Calculated properties

Within r2SCAN, a neutral vacancy on the aluminum sublattice (V_{Al}) in ordered W₂.₅Mo₀.₅Al (P4̄m2) (32-atom supercell, referenced to the pure elements) is found to have a formation energy of 3.88 eV. Within PBEsol, a neutral vacancy on the cesium sublattice (V_{Cs}) in NiCs₂Cl₅ (I4mm) (32-atom supercell, referenced to the pure elements) is found to have a formation energy of 4.84 eV. Neutral gold on the sodium site (Au_{Na}) in In₂AuNa₃ (Fd3̄m) (24-atom supercell, referenced to the pure elements) was studied in r2SCAN, where its formation energy equals 0.11 eV. Within r2SCAN, a neutral vacancy on the silicon sublattice (V_{Si}) in WTi₂Si₂ (P4/mbm) (30-atom supercell, referenced to the pure elements) is found to have a formation energy of 3.17 eV. Neutral hydrogen in an interstitial position (Hᵢ) in GaIn₅N₆ (P2) (24-atom supercell, referenced to the pure elements) was studied in vdW-DF (remark: doubtful: it includes the strain energy of another functional's geometry), where its formation energy equals 1.44 eV. Within PBEsol, neutral aluminum on the indium site (Al_{In}) (site 5 of 5) in AlIn₅P₅As (Cm) (36-atom supercell, referenced to the pure elements) is found to have a formation energy of -0.59 eV. A neutral Mg vacancy (site 2 of 2) in Mg2Zn5S7 (R3m) (42-atom cell, from the pure elements) was studied in r2SCAN, where its formation energy equals 6.32 eV. A neutral vacancy on the tin sublattice (V_{Sn}) (6-fold site) in Sn₂Ge₃SiN₈ (R3m) (28-atom supercell, referenced to the pure elements) was studied in HSE06 (remark: doubtful: it includes the strain energy of another functional's geometry), where its formation energy equals 7.37 eV.